DFT results

[r²SCAN+rVV10] Ge(100)-(2×1), with one OH and one H on each dimer, and every OH on the same side of the row, reaction O-H* + AlCl3 → O-AlCl2* + HCl (first ligand exchange), 1.28 nm² cell: bond distance of the new Al-O bond in the product state = 1.72 angstrom
[ωB97M-V/C-PCM//B3LYP-D4] Si–H bond oxidation in Si(OH)2F-H by aqueous peracetic acid (PAA), 3 additional explicit water molecules, 1 M etchant, stepwise oxidation (remark: this method missed its lab check): Gibbs energy change ΔG for forming the prereaction complex from the separated reactants at 25 °C = 19.5 kJ mol⁻¹, free energy of TS1 (Si–O formation with H transfer) relative to the isolated reactants at 25 °C = 53.9 kJ mol⁻¹, G(adduct intermediate) − G(separated reactants) at 25 °C = 46.5 kJ mol⁻¹, G_rel of the product complex (25 °C, reference: infinitely separated reactants) = -435.2 kJ mol⁻¹
[LAK + Landauer transport] N-decorated Σ3(112)/[1-10] STGB in fcc-Cu, solute in interstitial positions, 1.6 per nm² of boundary area (remark: the same calculation in r2SCAN missed its lab check on pure metals' clean boundaries; may not be converged): added area-specific resistance vs. the undoped boundary = 0.262 fΩ m², resistance–area product (RA) = 0.371 fΩ m², average electron reflection coefficient = 29.4 %, Landauer conductance divided by cross-sectional area = 0.7931 ×10¹⁵ S/m²
[scalar-relativistic r²SCAN] pair of neutral K and Pb atoms in vacuum, lowest state found, E(AB) − E(A) − E(B) (remark: not checked against measurements; lacks spin-orbit coupling, which matters here): potential energy of interaction with the atoms 2.8 Å apart = -1.074 eV
[B3LYP-D4/C-PCM] the second transition state in the aqueous cleavage of the Si-O bond of Si(CH3)(OH)2-OSiH3 (a cluster model of a low-k organosilicate) by water (helped by H2SO4), 3 further explicit waters, etchant at 1 mol/L, its parts already together, associative path; at this point: H transfer: Si–O distance to the leaving group = 1.845 angstrom, imaginary frequency (absolute value) = 532 1/cm
[rev-vdW-DF2 with HSE06 band edges] rhombohedral BaTiO3 [R3m], interstitial As, with the pure elements as reservoirs (remark: a lower state may be missing; not checked against measurements): formation energy (EF = Eg/2) = 4.18 eV, stable charge state q at midgap EF = 3 e
[ωB97M-V/SMD//B3LYP-D4 with no outer waters] [Ti(C2H3O2)(OH)3(H2O)] dissolved in water, distorted octahedral, singlet, ligand bound by 2 carboxyl O; ligand, in any protonation state: acetate: Ti IAO atomic charge = 1.49 e, intrinsic atomic orbital charge on the acetate ligand = -0.54 e, mean IAO partial charge on the OH ligands = -0.37 e, aqua ligand charge (IAO) = 0.14 e, IAO charge on the most positive H = 0.434 e
[optB88-vdW//rev-vdW-DF2] the reaction Ni(tmeda)Cl2(g) + [Al(N(CH3)2)3]2(g) → Ni(s) + 2 Al(N(CH3)2)2Cl(g) + tmeda(g) + 2 CH3NCH2(g) + H2(g), tmeda: tetramethylethylenediamine (remark: this method missed its lab check, putting depositions too far uphill): reaction energy (electronic) = 3.43 eV, Gibbs reaction energy at 200 °C, all gases at 1 bar each = -0.51 eV, Gibbs reaction energy at 300 °C, all gases at 1 bar each = -1.22 eV, Gibbs reaction energy at 400 °C, all gases at 1 bar each = -1.93 eV
[ωB97M-V//ωB97X-D3(BJ)] gas-phase DI channel e⁻ + La(SiH3)Cl2 → 2e⁻ + La(SiH3)Cl⁺ + Cl (remark: not checked against measurements): minimum energy thermochemically required for the reaction at 0 K = 11.10 eV
[r²SCAN] orthorhombic NiSi [Pnma], Cl(i) defect (remark: a host atom left its site as it relaxed; another form has nearly the same energy): Ω_rel (supercell size: 192 sites) = 25.5 Å3, shortest defect–Ni distance = 2.20 angstrom, Bader charge of the Cl defect atom = -0.92 e
[LDA on r²SCAN+rVV10 geometries] freestanding (-101)-oriented monoclinic ZrO2 (P21/c) thin film with a thickness of 8 cation layers, H2O uptake: 4 per 35 Å² per face (remark: the same calculation in r2SCAN+rVV10 missed its lab check): surface energy γ (mean of both faces, relative to the crystal and free H2O at 0 K) = -1.08 J m-2, ΔE per adsorbed H2O with respect to the clean film (negative when adsorption is favored) = -1.436 eV
[DFT-LDA] Lu-doped zinc-blende Al0.83Sc0.17N (12.5% of cations replaced), fully relaxed Al34Sc8Lu6N48 supercell, one special quasi-random structure (remark: not checked against measurements): cell parameter a = 4.504 angstrom